## WSi3C4 in Amm2, -4.5% isotropic strain within the (001) plane
DFT (r2SCAN) results
min. optical phonon freq. at Γ (imag. as negative): 136.2 1/cm